Crystal  Symmetry  Case  Theory  Remark  Surface energy per unit area [J/m2]
VRhSb  F-43m  (110) surface plane, t<sub>film</sub> = 4.2 Å  DFT-HSE06  doubtful: it includes the strain energy of another functional's geometry  1.19
NbRh<sub>2</sub>Al<sub>3</sub>  P4/mmm  (110) surface plane, t<sub>film</sub> = 8.3 Å  PET-OMat-S (machine-learned potential)  -  1.71
HfZr<sub>2</sub>Rh<sub>2</sub>NiAl<sub>3</sub>  Amm2  (010) surface plane, t<sub>film</sub> = 18.2 Å  WC  doubtful: it includes the strain energy of another functional's geometry  2.32
Sc<sub>3</sub>Pt<sub>4</sub>In  R-3m  (10-10) surface plane, t<sub>film</sub> = 4.0 Å  DFT-PBEsol  -  1.55
TiNb<sub>5</sub>  Cmmm  (100) surface plane, t<sub>film</sub> = 6.9 Å  DFT-r2SCAN  -  2.15
Mg<sub>4</sub>PtSi<sub>2</sub>  R-3m  (11-20) surface plane, t<sub>film</sub> = 4.4 Å  optB88-vdW  doubtful: it includes the strain energy of another functional's geometry  1.03
calcium metagermanate perovskite  Pnma  (001) surface plane, t<sub>film</sub> = 5.3 Å  DFT-HSE06  doubtful: it includes the strain energy of another functional's geometry  0.89
PdAg  P-6m2  (11-20) surface plane, t<sub>film</sub> = 8.4 Å  optB88-vdW  doubtful: it includes the strain energy of another functional's geometry  1.49
Rh<sub>5</sub>Zn<sub>4</sub>Si  P4/mmm  (101) surface plane, t<sub>film</sub> = 11.6 Å  r²SCAN+D3(BJ)  -  2.66
Rb<sub>2</sub>ZrCl<sub>4</sub>Br<sub>2</sub>  I4/m  (101) surface plane, t<sub>film</sub> = 11.9 Å  DFT-r2SCAN  -  0.08
AgCd  Pm-3m  (110) surface plane, t<sub>film</sub> = 9.4 Å  DFT (LDA)  -  0.98
AuCu3-type UPb<sub>3</sub>  -  (111) surface plane, t<sub>film</sub> = 10.9 Å  DFT (LDA)  not the ground state; doubtful: it includes the strain energy of another functional's geometry  0.73
GdZnPO  R-3m  (11-20) surface plane, t<sub>film</sub> = 9.7 Å  DFT-r2SCAN  -  1.06
BaGaGeH  P3m1  (11-20) surface, 10.8 Å film  r²SCAN+D3(BJ)  -  0.86
RbLiPbCl<sub>6</sub>  P312  (11-20) surface plane, t<sub>film</sub> = 9.9 Å  DFT-r2SCAN  -  0.23
La3Te2S  P-3m1  (11-20) surface, 8.6 Å film  SevenNet-0 (machine-learned potential)  -  0.55
Co<sub>2</sub>NiAg  P4mm  (110) surface plane, t<sub>film</sub> = 7.3 Å  EAM (force field)  -  1.50
UVC2  Pnma  (100) surface, 11.0 Å film  CHGNet 0.3.0 (machine-learned potential)  -  2.40
La<sub>2</sub>WN<sub>4</sub>  Fddd  (010) surface plane, t<sub>film</sub> = 13.3 Å  DFT-HSE06  -  1.32
MgYAu<sub>2</sub>Zn<sub>2</sub>  P-3m1  (11-20) surface plane, t<sub>film</sub> = 6.7 Å  DFT-PBEsol  -  1.30
PdPtGe  P6<sub>3</sub>mc  (10-10) surface plane, t<sub>film</sub> = 7.1 Å  DFT-HSE06  doubtful: it includes the strain energy of another functional's geometry  1.74
Ag<sub>8</sub>In<sub>2</sub>Sn  C2/m  (110) surface plane, t<sub>film</sub> = 8.1 Å  DFT-HSE06  doubtful: it includes the strain energy of another functional's geometry  0.81
V<sub>8</sub>W  I4/mmm  (101) surface plane, t<sub>film</sub> = 11.3 Å  MACE-MPA-0 (machine-learned potential)  -  2.81
BeZn<sub>2</sub>Te<sub>3</sub>  Imm2  (100) surface plane, t<sub>film</sub> = 4.2 Å  MS0  doubtful: it includes the strain energy of another functional's geometry  0.27
Ti<sub>4</sub>CP<sub>2</sub>N  P-3m1  (11-20) surface plane, t<sub>film</sub> = 6.3 Å  DFT-PBEsol  -  2.41
KNaZnSe<sub>2</sub>  C2/c  (001) surface plane, t<sub>film</sub> = 10.8 Å  DFT-PBEsol  -  0.27
LaIrAs<sub>2</sub>  R-3m  (11-20) surface plane, t<sub>film</sub> = 6.1 Å  r²SCAN+SOC  doubtful: it includes the strain energy of another functional's geometry  1.21
ScTi3  Pmmn  (001) surface, 15.7 Å film  DFT-r2SCAN  -  1.72
MnRh6Al5  Cmmm  (010) surface, 18.9 Å film  DFT (LDA)  doubtful: it includes the strain energy of another functional's geometry  2.44
InSbTe<sub>2</sub>  R-3m  (10-10) surface plane, t<sub>film</sub> = 3.8 Å  DFT-PBEsol  -  0.39
K<sub>2</sub>Li<sub>2</sub>HfSe<sub>4</sub>  C2/m  (010) surface plane, t<sub>film</sub> = 8.0 Å  PET-MAD-S 1.6 (machine-learned potential)  -  0.47
Ca<sub>3</sub>RhCu  Pmmn  (001) surface plane, t<sub>film</sub> = 12.9 Å  HISS  doubtful: it includes the strain energy of another functional's geometry  0.52